We ran revPBE+D3 on ordered In0.75Ga0.25As (space group P-43m) (remark: doubtful) and found that its arithmetic mean of the Voigt and Reuss shear moduli is 18.91 GPa, its polycrystalline Young's modulus (Hill) is 50.81 GPa, its elastic stiffness coefficient c11 is 72.26 GPa, its elastic stiffness coefficient c12 is 45.01 GPa, its elastic stiffness coefficient c44 is 23.56 GPa and its Hill-averaged Poisson ratio is 0.343.